Calculated properties

Q: What does rev-vdW-DF2//r²SCAN+rVV10 give for the reaction HfCl4 → HfCl3* + Cl* at a full inhibitor layer of (dimethylamino)trimethylsilane (bound by SiMe3(NMe2) → SiC5H14N* + ½ H2; 2.0 per nm²) on clean Cu(100) surface (1.01 nm² cell) (remark: not checked against measurements; the inhibitors move aside, over an unknown barrier)?
A: The reaction energy to the adsorbed products, relative to the separated reactants is -0.68 eV.

Q: What does RPBE//rev-vdW-DF2 give for SiHN(CH$_{3}$)$_{2}$* → N(CH$_{3}$)$_{2}$* + SiH* on Mo(111)?
A: The activation energy from the adsorbed reactant is 0.40 eV.

Q: What does transition-state theory on ωB97M-V//r²SCAN+rVV10 give for the reaction AcOH → OAc* + H* (by O-H scission, opening one of the surface's Si-O bonds; AcOH = acetic acid) on a-SiO$_{2}$ with an OH site density of 4.1 sites/nm² (1.45 nm² cell, gas at 10 Pa) (remark: r2SCAN+rVV10 missed its lab check on sticking probabilities; a lower path may exist; one patch of a glass that a learned potential made; the product can fall back, so it assumes a further step that takes 1 s; the slab has a lower form; with estimated vibrations)?
A: The log10(r$_{net}$ / s⁻¹) per site at 150 °C, competing reactions neglected is -7.5, the log10(r$_{net}$ / s⁻¹) per site at 250 °C, competing reactions neglected is -6.4, the log10(r$_{net}$ / s⁻¹) per site at 350 °C, competing reactions neglected is -7.0 and the log10(r$_{net}$ / s⁻¹) per site at 450 °C, competing reactions neglected is -8.0.

Q: What does CCSD(T)//ωB97X-D3(BJ) give for the gas-phase dissociative electron attachment e⁻ + ZrCl(OMe) → Zr(OMe)⁻ + Cl (remark: not checked against measurements; a ground state's spin is unsure)?
A: The thermochemical threshold at 0 K is 4.66 eV.

Q: What does ωB97X-D3(BJ) give for gaseous LaOCl⁺ (doublet, cation of: chlorooxolanthanum)?
A: The harmonic vibrational wavenumber (mode 1 of 3, in increasing order) is 86 cm-1, the harmonic vibrational wavenumber (mode 2 of 3, in increasing order) is 399 cm-1 and the harmonic vibrational wavenumber (mode 3 of 3, in increasing order) is 562 cm-1.

Q: What does PBE0-D3(BJ)/SMD//B3LYP-D4 give for the aqueous cleavage of the Si-N bond of Si(NH2)3-N(SiH3)2 (a cluster model of silicon nitride) by F⁻ (3 further explicit waters, etchant at 1 mol/L, associative path) (remark: this method missed its lab check; ωB97M-V's Si-N barriers are far below those from measured etch rates)?
A: The ΔG‡ at 25 °C (maximum rise in G from the reactants or any prior minimum) is 83.8 kJ/mol and the base-10 logarithm of the per-bond Eyring rate in s⁻¹ at 25 °C and an etchant concentration of 1 mol L⁻¹ is -1.9.

Task: estimate the LAK on r²SCAN geometries result for an In atom (with a share of the trapped electrons; neighbours O at 2.15, 2.22, 2.23 and 2.23 Å; nearest metal Ga at 2.71 Å; 5.23 Å from the defect) at an O vacancy holding one H (charge -1; as H on metal; the missing O was bonded to 2 Ga and 1 Zn; nearest metals Zn at 1.7 Å, Ga at 1.7 Å, Ga at 2.9 Å, Ga at 3.5 Å and In at 3.8 Å) in low-density amorphous InGaZnO$_{4}$ (4.75 g/cm³) (remark: such values missed their lab check, which had only other elements; a learned potential made the glass; metals trap two of the electrons, and in HSE06 such forms are almost never as stable as charge +1; the sign means little, as η is near 1).
Answer: C_Q(¹¹⁵In) 110 MHz and EFG asymmetry parameter η 0.95

Task: estimate the rev-vdW-DF2 result for Pd_5/CH$_{3}$–Si(111) (one CH$_{3}$ on each top-layer Si atom) (lowest form found, unreacted with the surface) (remark: the same calculation in r2SCAN+rVV10 missed its lab check; may include a change of the surface itself; rests on an intact structure that is metastable against reacting with the surface).
Answer: energy per atom relative to the bulk metal 1.89 eV and binding energy per atom relative to free atoms (positive = bound) 2.14 eV

Q: What does r²SCAN+rVV10 give for H$_{2}$/wz-ZnO(10$\bar{1}$0), hydroxylated (terminal OH: 3.0 nm⁻², bridging OH: 3.0 nm⁻², H$_{2}$O: 3.0 nm⁻²) (coverage 0.75 per nm², intact)?
A: The minimum nonbonded H(ads)···Zn(surf) distance is 3.12 Å and the largest change in hydrogen-hydrogen bond length on adsorption is 0.005 Å.

Q: What does optB88-vdW//rev-vdW-DF2 give for MoOCl4 adsorbed on Si-terminated Mo5Si3(110) (remark: the same calculation in rev-vdW-DF2 missed its lab check on binding energies)?
A: The adsorption free energy in the harmonic approximation at 200 °C and 10 Pa is -1.91 eV, the adsorption free energy in the harmonic approximation at 300 °C and 10 Pa is -1.62 eV and the adsorption free energy in the harmonic approximation at 400 °C and 10 Pa is -1.33 eV.

Task: estimate the r²SCAN + SOC + Boltzmann transport with a constant relaxation time result for ScNi$_{4}$Sn (space group No. 216) (r2SCAN structure) (remark: the same calculation in r2SCAN missed its lab check on Hall coefficients for a constant mean free path).
Answer: normal Hall coefficient at 295 K (low field, negative for n-type conduction) 2.32 ×10⁻¹⁰ m³/C

Task: estimate the PBE0-D3(BJ) result for the gas-phase reaction Hf(MeCp)Cl3 → Hf(MeCp)Cl2 + Cl (remark: not checked against measurements).
Answer: BDE_298 484.5 kJ/mol and entropy of reaction at 298 K and 1 bar 143 J/(mol K)

Task: estimate the optB88-vdW//rev-vdW-DF2 result for SiCl* → Cl* + Si* on Si-terminated tetragonal WSi$_{2}$(112) (remark: not checked against measurements).
Answer: reaction energy with each species adsorbed separately -0.51 eV

Task: estimate the HSE06 on r²SCAN geometries result for an In atom (bonded to 6 O at 2.12 to 2.37 Å) in amorphous In-Ga-O with In:Ga = 1:1 (defect-free, quenched sample 4) (remark: such values missed their lab check, which had only other elements; a learned potential made the glass).
Answer: C_Q(¹¹⁵In) -184 MHz

Q: What does RPBE//r²SCAN+rVV10 give for the removal of one surface atom as H2O(g) on reconstruction of the clean β-phase Ga$_{2}$O$_{3}$ (010) face, after HBr adsorption (7.3 molecules nm⁻²) (1.37 nm² cell) (remark: not checked against measurements; a rebuilt layer, which a real surface needn't reach; an upper bound)?
A: The energy cost of removal at the easiest site found, with any ligands abstracted from the surface is 0.97 eV.

Task: estimate the transition-state theory on ωB97M-V//PBE0-D3(BJ) result for the gas-phase reaction Mo(EtCp)(CO)2(NO) + H2 → MoH(CO)2(NO) + EtCpH (remark: not checked against measurements; the saddle lies below the separated products; oxidative addition wasn't searched).
Answer: log10 k$_{eff}$ (s⁻¹) per molecule at 100 Pa co-reactant pressure and 200 °C -23.4, log10 k$_{eff}$ (s⁻¹) per molecule at 100 Pa co-reactant pressure and 300 °C -18.6 and log10 k$_{eff}$ (s⁻¹) per molecule at 100 Pa co-reactant pressure and 400 °C -15.3